| compound | symmetry | method | result |
|---|---|---|---|
| tetragonal AcHLiN | P4/nmm, #129 | r2SCAN | E(VB) − E(VB−1) 0.00 eV |
| monoclinic PdSn₃Y₃ | C2/m, #12 | r2SCAN | V_zz(Pd) 4.87 ×10²¹ V/m²; Pd-site field-gradient asymmetry parameter 0.20; magnitude of the Pd quadrupole coupling constant 77.7 MHz; highest-frequency Pd NQR line 23.1 MHz |
| monoclinic NbTe₄Ti | P2/m, #10 | r2SCAN+rVV10 | reflectance dip wavelength 620 nm; reflectance at the dip minimum 30 % |
| K7BaY2B15O30 | R32 | r2SCAN | bulk/shear modulus ratio 4.50; longitudinal sound velocity v_L 5.18 km s⁻¹; shear sound velocity 2.14 km s⁻¹; average elastic wave velocity v_m 2.43 km s⁻¹; Debye temperature θ_D 299 K; κ_min 0.90 W/(m K) |
| orthorhombic ordered Sr₀.₅Ca₀.₅Ge₂ | Immm, #71 | r2SCAN | elastic modulus c11 121 GPa; elastic modulus c12 37.8 GPa; elastic modulus c13 22.2 GPa; elastic modulus c22 84.7 GPa; elastic modulus c23 23.1 GPa; elastic modulus c33 75.8 GPa |
| monoclinic Ca₄I₂Te₃ | C2/m, #12 | r2SCAN+rVV10 | b-axis electron effective mass 0.29 m0; effective electron mass at 16° to the a direction 0.45 m0; electron effective mass at 16° from the normal to the ab plane 1.8 m0 |
| ZrNi4Pt | F-43m | r2SCAN | zirconium site moment -0.09 μ_B; nickel site moment 0.38 μ_B; platinum site moment 0.13 μ_B |
| monoclinic Ga₂HfRu | P2₁/m, #11 | r2SCAN | enthalpy of formation -0.51 eV atom⁻¹ |